Simulation summary

Q: What does HSE06 hybrid DFT give for a Sc(Si) center in sinoite (disilicon dinitride oxide) (atoms exchanged with reservoirs of the pure elements) (remark: a lower state may be missing; a hybrid suits this metal reservoir poorly; not checked against measurements)?
A: The formation energy with the Fermi level at midgap is 0.08 eV, the energetically most favorable charge state, Fermi level halfway between VBM and CBM is -1 e, the defect formation energy at the valence band maximum (q = +1) is 2.40 eV, the defect formation energy at the valence band maximum (q = 0) is 2.57 eV, the defect formation energy at the valence band maximum (q = -1) is 3.38 eV and the defect formation energy at the valence band maximum (q = -3) is 15.77 eV.

Task: estimate the transition-state theory on optB88-vdW//r²SCAN+rVV10 result for the reaction O-H* + Hf(OtBu)4 → O-Hf(OtBu)3* + tBuOH (Hf(OtBu)4 = tetrakis(tert-butoxo)hafnium) at a full inhibitor layer of trimethoxy(propyl)silane (bound by Si(nPr)(OMe)3 + H* → SiC5H13O2* + CH4O; 2.5 per nm²), less one molecule per cell, on a-HfO₂ with a surface OH coverage of 6.7 per nm² (cell footprint 1.19 nm², gas pressure set to 10 Pa) (remark: not checked against measurements; crowded by its periodic images; from a constrained structure, not a true saddle; one patch of a glass that a learned potential made; the top may be a constrained point on the way into the layer; with estimated vibrations).
Answer: Arrhenius activation energy for reaction from the adsorbed state (250 °C) 1.03 eV and lg(k/s⁻¹) for the reaction starting from the adsorbed state, 250 °C -1.2

Q: What does PBE0-D3(BJ) give for gaseous WCp2H2?
A: The dipole moment μ is 1.36 D, the ε_HOMO is -4.78 eV, the calculated HOMO/LUMO gap, ΔEH-L is 4.49 eV, the ZPE correction to the electronic energy is 487.9 kJ mol⁻¹, the standard absolute molar entropy, 298 K is 390 J/(mol K) and the harmonic wavenumber of the strongest infrared band is 828 cm⁻¹.

Task: estimate the TASK on r²SCAN geometries result for ZnO (hexagonal, P63mc) with 2.78% Ti occupancy on the Zn site (1.2×10²¹ cm⁻³) (periodic dopants in the neutral charge state, lattice vectors of the r2SCAN-relaxed undoped host, spin-orbit effects omitted) (remark: the same calculation in HSE06 missed its lab check; dopant states pin the Fermi level, so the carrier count is an estimate).
Answer: calculated energy gap change due to doping, between the band edges of host character -0.059 eV

Task: estimate the ωB97M-V//r²SCAN+rVV10 result for the reaction Ga-O-H* + Hf(NMe2)4 → Ga-O-Hf(NMe2)3* + HNMe2 (next cycle's ligand exchange; following O-H* + GaMe3 → O-GaMe2* + CH4 and then O-GaMe2* + H2O → O-GaMe(OH)* + CH4 and then O-GaMe(OH)* + H2O → O-Ga(OH)2* + CH4; the grafted Ga is bonded to one O and one OH of the surface) on α-cristobalite SiO₂(101) surface with a single-silanol density of 4.9 nm⁻² (surface supercell of 1.63 nm²) (remark: r2SCAN+rVV10 missed its lab check on barriers; a barrierless path may exist; a lower path may exist; other bonds change too).
Answer: energy barrier measured from the start of the path 0.55 eV, TS energy vs. separated reactants -1.61 eV, Eb,rev referenced to the adsorbed products 1.46 eV and ΔE‡_overall, largest rise from any state to a subsequent one, desorption step included 1.76 eV

Task: estimate the PBEsol on HSE06 geometries result for a Zn(Si) center in diamond cubic silicon (Fd3̄m) (charge 0, spin 1, about C3v symmetry, nucleus: Si with 1 Zn at 2.34 Å and 3 Si at 2.34 Å, 2.34 Å from the atom with the most spin) (remark: the ground state is unsure; sensitive to the k-mesh).
Answer: site spin magnetisation (Voronoi-cell integration) 0.019 electrons

Q: What does r2SCAN meta-GGA give for an O atom (bonded to 2 In and 1 Zn; to 2 In and 2 Zn without the defect; 1.67 Å from the defect) at interstitial H (charge +1; as a hydroxyl; nearest metals Zn at 2.4 Å, Zn at 2.5 Å, Zn at 2.6 Å, In at 2.7 Å and Zn at 2.8 Å) in amorphous In-Zn oxide (In:Zn = 1:3) (remark: such values missed their lab check; a learned potential made the glass; includes a lasting rearrangement of the glass)?
A: The electric quadrupole coupling constant C_Q of the O-17 nucleus is -3.20 MHz and the quadrupolar asymmetry parameter ηQ is 0.57.

Q: What does scalar-relativistic PBE0 give for the isolated neutral N–Rb diatomic system (classical trajectories on the repulsive branch of the lowest potential curve found, at the stated c.m. energy) (remark: not checked against measurements)?
A: The σm at 100 eV is 2.57 Å², the σm at 300 eV is 1.52 Å², the σm at 1000 eV is 0.702 Å² and the σm at 3000 eV is 0.307 Å².

Q: What does LAK on r²SCAN geometries give for an O atom (bonded to 1 Ga and 2 Zn; 3.94 Å from the defect) at interstitial H (charge +1; as a hydroxyl; nearest metals Zn at 2.3 Å, Ga at 2.4 Å, Ga at 2.7 Å, Zn at 2.8 Å and Zn at 3.2 Å) in a-In–Ga–Zn–O with cation ratio In:Ga:Zn = 1:1:4 (remark: such values missed their lab check; a learned potential made the glass; includes a lasting rearrangement of the glass)?
A: The electric quadrupole coupling constant C_Q of the O-17 nucleus is 3.72 MHz.

Q: What does PBE0-D3(BJ)//ωB97X-D3(BJ) give for the gas-phase abstraction Ru(PhEt)(chd) + CH3 → Ru(cyclo[C(CHCH3)CHCHCHCHCH])(chd) + CH4 (PhEt: ethylbenzene, chd: 1,3-cyclohexadiene) (remark: the same calculation in ωB97M-V missed its lab check on transition metals' reaction enthalpies)?
A: The heat of reaction ΔH at 298 K is -67.5 kJ mol⁻¹.

Task: estimate the DFT (PBEsol) result for the band of the bend of GeH bonded to two Ge (the higher in wavenumber of 2 such; one mode per cell) at the reacting site after the step GeH3* → GeH* + H2(g) (at two bonded surface atoms (Ge-GeH3 and Ge-H)) on otherwise H-covered Ge(110) (1.4 nm² cell) (remark: not checked against measurements; the product may have lower forms).
Answer: IR intensity per cell with the field normal to the surface 1.1 km/mol

Q: What does rev-vdW-DF2 give for *CH₂CHCC → *CHCHCC + *H on the Al/Co-terminated CoAl(110) facet?
A: The length of the breaking C-H bond in the transition state is 1.65 angstrom, the ν‡ (magnitude of the imaginary frequency, fixed slab) is 672 cm⁻¹, the q_ads(TS), net Bader charge is -1.58 e and the ΔZPE‡ (forward) is -0.10 eV.

Task: estimate the r²SCAN+rVV10 result for the reaction Zn-O + H2O → Zn-OH + H-O of one molecule with one Zn-O bond in amorphous-phase Zn₂SiO₄ (at one 1.93 Å bond picked for a low transition state, with the attacked Zn bonded to 4 O, and the leaving O to 1 Si and 2 Zn at angles of 107° and 117° to the bond, in the product) (remark: a learned potential made the glass; other bonds change too; the attacked bond doesn't fully break).
Answer: distance of the departing oxygen atom from the attacked zinc atom 2.04 angstrom, d(Zn–O) between the attacked atom and the O from the molecule 2.01 angstrom, r(O_mol···H_transferred) 2.31 angstrom and O(leaving)–H(transferred) distance 0.98 angstrom

Task: estimate the HSE06 ΔSCF on r²SCAN geometries result for an In atom (neighbours O at 2.02, 2.07, 2.09, 2.23 and 2.37 Å; nearest metal Ga at 3.28 Å; 2.66 Å from the defect) at interstitial H (charge +1; as a hydroxyl; nearest metals Ga at 2.4 Å, In at 2.6 Å, In at 2.7 Å, In at 3.0 Å and Ga at 3.3 Å) in amorphous In-Ga-Zn oxide (In:Ga:Zn = 2:2:1) (remark: not checked against measurements; a learned potential made the glass; includes a lasting rearrangement of the glass; without the cell's charged background, about 0.2 eV higher per unit of positive charge).
Answer: In 3d core-level binding energy shift relative to the In average in the defect-free film 0.43 eV

Q: What does harmonic transition-state theory on RPBE//rev-vdW-DF2 give for *AlHI → *AlI + *H over Mo(110)?
A: The base-10 logarithm of the per-site reverse rate constant in s⁻¹ at 300 °C and unit coverages is 11.0.

Q: What does ωB97M-V/C-PCM//B3LYP-D4 with no outer waters give for the aqueous half-reaction [MoF2(OH)3(H2O)]⁻ + H⁺ + e⁻ ⇌ [MoF2(OH)2(H2O)2]⁻ (remark: the same calculation in ωB97M-V/SMD missed its lab check)?
A: The standard-state reduction potential referenced to SHE is -0.62 V.

Task: estimate the ωB97M-V//ωB97X-D3(BJ) result for the gas-phase dissociative electron attachment e⁻ + TaF5(PH3) → TaF4(PH3)⁻ (as loosely held pieces) + F (remark: not checked against measurements).
Answer: thermochemical onset at 0 K 4.42 eV

Task: estimate the PBEsol ΔSCF on r²SCAN geometries result for Va(Al)–Va(As) in zinc-blende aluminum arsenide (F4̄3m) (charge -2, atom: Al with 3 As at 2.48 to 2.50 Å, 2.2 Å from the defect) (remark: such values missed their lab check, which had only other elements).
Answer: Al 2p core-level shift relative to the perfect crystal -0.33 eV

Task: estimate the transition-state theory on r²SCAN+rVV10 result for the reaction [C4H9S]* + Hf(OiPr)4 → OiPr* + [C4H9S]Hf(OiPr)3 (Hf(OiPr)4 = tetraisopropoxohafnium) at a full inhibitor layer of butanethiol (bound by BuSH → C4H9S* + ½ H2; 5.7 per nm²) on bare Ru(0001) (1.57 nm² cell, gas at 10 Pa) (remark: not checked against measurements; a structure isn't fully relaxed; a surface atom is drawn up, over an unknown barrier; an inhibitor lifts off the surface, over an unknown barrier; from a constrained structure, not a true saddle; the final products' energy is unknown; with estimated vibrations).
Answer: log10 of the net rate per site in s⁻¹ at 150 °C, ignoring competing reactions -76.9, log10 of the net rate per site in s⁻¹ at 250 °C, ignoring competing reactions -63.1 and log10 of the net rate per site in s⁻¹ at 350 °C, ignoring competing reactions -53.7

Task: estimate the r²SCAN+rVV10 result for a 2-atom Ir cluster on bare CoSi₂(111), ending in a Si-Co-Si trilayer (lowest-energy configuration found, surface reaction allowed) (remark: this method missed its lab check; it reacts with the surface, and a lower structure may well be missing).
Answer: −E_form per atom of the adsorbed cluster, relative to isolated adatoms (positive = stable) -0.87 eV, formation energy per atom with respect to bulk metal 0.48 eV and Eb/n relative to isolated gas-phase atoms (positive = bound) 7.10 eV

Q: What does HISS + one-dimensional multiphonon theory with HSE06 coupling give for a N(O) center in β-gallium oxide (3-coordinate O site, mean O–Ga bond length 1.87 Å, spin-only moments 1 μB (charge +2) and 0 μB (charge +1), charge +2 in a higher-lying local minimum) (remark: the carrier changes its orbital on the way; the host also self-traps holes; the repulsion is overstated; such values missed their lab check badly, and real capture can be far faster)?
A: The hole trapping cross-section at room temperature, direct multiphonon mechanism, trap charge +1 before capture is 4.2e-21 cm².

Task: estimate the LAK on r²SCAN geometries result for a Ga atom (bonded to 3 O; to 4 O without the defect; 1.80 Å from the defect) at an O vacancy (charge 0; the missing O was bonded to 2 Ga and 1 Zn; nearest metals Zn at 1.6 Å, Ga at 1.8 Å, Ga at 1.8 Å, Zn at 3.2 Å and In at 3.4 Å) in a-InGaZnO₄ (cooling rate 270 K/ps) (remark: such values missed their lab check; a learned potential made the glass).
Answer: ⁷¹Ga quadrupolar coupling constant C_Q 14.9 MHz

Q: What does r2SCAN meta-GGA give for CuLaGe₂ (Cmcm) (relaxed using the r2SCAN functional, c the shortest axis and b the longest)?
A: The areal ballistic conductance for transport normal to the (111) plane is 0.306 ×10¹⁵ S/m².

Q: What does r2SCAN meta-GGA give for tellurium-doped germanium (Fd-3m) with a substitutional dopant concentration of 6.8×10²⁰ cm⁻³ (1.56 at.%) (host at its undoped r2SCAN lattice constants, with an ordered array of neutral impurities) (remark: rough, as the carriers share unlike valleys)?
A: The mean stress-free linear lattice strain is 0.528 % and the (Δa/a)/N_dopant is 7.73 Å3.

Task: estimate the ωB97M-V/C-PCM//B3LYP-D4 result for Ge–Sn bond cleavage in Ge(OH)₃-SnH₃ (a cluster model of GeSn) by HF in aqueous solution (1 M etchant, 3 more waters treated explicitly, associative channel) (remark: this method missed its lab check).
Answer: largest free energy barrier at 25 °C measured from the reactants or any preceding minimum 132.6 kJ mol⁻¹ and log10 of the pseudo-first-order Eyring rate constant per bond in s⁻¹ at 25 °C and 1 mol/L etchant -10.4

Task: estimate the r²SCAN+rVV10 result for the reaction SiMe3(NHSiMe3) → C6H18NSi2* + H* (by C-H scission; SiMe3(NHSiMe3) = hexamethyldisilazane) on pristine W(110) (supercell area of 1.13 nm²) (remark: this method missed its lab check on barriers).
Answer: reaction barrier from the adsorbed state 0.24 eV and apparent activation energy relative to the separated reactants -0.78 eV

Task: estimate the ωB97M-V//ωB97X-D3(BJ) result for the reaction of TiI₄ with HCl to form TiClI₃ and HI in the gas phase.
Answer: Eckart κ(T) for the highest transition state at T = 100 °C 1.3, Eckart κ(T) for the highest transition state at T = 200 °C 1.2, Eckart κ(T) for the highest transition state at T = 300 °C 1.1 and Eckart κ(T) for the highest transition state at T = 400 °C 1.1

Q: What does ωB97M-V/SMD//B3LYP-D4 give for the breaking of the Si–N bond by an aqueous F⁻ ion in a Si(NHSiH₃)(OSiH₃)(OH)-NHSiH₃ cluster representing silicon oxynitride (1 M etchant, 3 more waters treated explicitly, associative channel) (remark: this method missed its lab check)?
A: The electronic energy of the pre-reaction complex with respect to the separated reactants is -53.6 kJ mol⁻¹, the electronic energy of the Si–F bond-forming first transition state with respect to the separated reactants is -32.1 kJ mol⁻¹, the Eel(INT1, adduct) − Eel(separated reactants) is -67.1 kJ mol⁻¹, the electronic energy of TS2 (H transfer) relative to the separated reactants is -12.2 kJ mol⁻¹, the electronic energy of the adduct intermediate IM2 with respect to the separated reactants is -20.7 kJ mol⁻¹ and the electronic energy of TS3 (Si–N bond cleavage and H transfer) relative to separated reactants is -12.0 kJ mol⁻¹.

Task: estimate the DFT-LDA result for wurtzite AlN with 12.5% B and 12.5% Y on the cation sublattice (cell relaxed to zero stress, single Al₃₆B₆Y₆N₄₈ SQS, all units switched together via the layered hexagonal phase) (remark: the same calculation in r2SCAN+rVV10 missed its lab check; real films switch at far lower fields).
Answer: intrinsic coercive field from max. dE/dP along the path, forward switching 50.7 MV/cm and theoretical intrinsic coercivity from the steepest slope of the polarization-reversal path, backward 42.7 MV/cm

Q: What does r2SCAN meta-GGA give for a Ti(Si) center in CoSi (cobalt monosilicide) (P2₁3) (remark: not checked against measurements)?
A: The formation energy relative to the most stable Ti site in the extreme Co-rich limit, where a native defect has zero formation energy is 0.00 eV, the formation energy relative to the most stable Ti site in the extreme Si-rich limit, where a native defect has zero formation energy is 0.13 eV and the relative formation energy of Ti (most stable site = 0) at chemical potentials midway between the two limits is 0.00 eV.

Q: What does harmonic transition-state theory on rev-vdW-DF2 give for SiHBr₃(ads) → SiBr₃(ads) + H(ads) on Si-terminated C54-phase TiSi₂(111) (remark: this method missed its lab check on barriers; no saddle, as the path falls straight to the products)?
A: The log10 kf(200 °C) in s⁻¹ is 13.0, the log10 kf(300 °C) in s⁻¹ is 13.1, the log10 kf(400 °C) in s⁻¹ is 13.1, the base-10 logarithm of the per-site reverse rate constant in s⁻¹ at 300 °C and unit coverages is 5.1 and the log10 of the reaction probability per gas-surface collision at 300 °C is -0.4.

Task: estimate the LC-ωPBE-D3(BJ)/SMD//B3LYP-D4 with no outer waters result for the aqueous conversion of [Zn(C3H4N2)2(H2O)4]²⁺ (octahedral, singlet, ligand bound by 2 ring N, protonated at ring N ×2) to [Zn(C3H4N2)2(H2O)2]²⁺ (tetrahedral, singlet, ligand bound by 2 ring N, protonated at ring N ×2) (balanced by liquid water; ligand, in any protonation state: pyrazole) (remark: not checked against measurements).
Answer: standard Gibbs free energy change at 25 °C -5.8 kJ mol⁻¹